Computed values

- Hf4Si2CN (P-3m1, no. 164): DFT (LDA) electronic DOS in a window of about ±0.2 eV centered on the Fermi energy 0.348 states/eV per atom
- Pt3Cu3Al2 (Pmmm, no. 47): rev-vdW-DF2 electronic DOS in a window of about ±0.2 eV centered on the Fermi energy 0.241 states/eV per atom